First-principles data

HSE06 gives an N vacancy near the interface of SiO2 on Si3N4 (model 2) (4.9 Å into the amorphous Si3N4 from interface 2, at a site bonded to 3 Si) (remark: one site in one model; a metastable level; not converged with the cell's size; this method missed its lab check) an Et − Ev (+1/0), a-Si₃N₄ of 2.68 eV, a CTL (+1/0) depth below the a-Si₃N₄ CBM of 1.76 eV, an Et − Ev (+1/0), a-SiO₂ of 5.29 eV, a CTL (+1/0) depth below the a-SiO₂ CBM of 2.18 eV, an Et − Ev (0/-1), a-Si₃N₄ of 2.08 eV and a CTL (0/-1) depth below the a-Si₃N₄ CBM of 2.37 eV.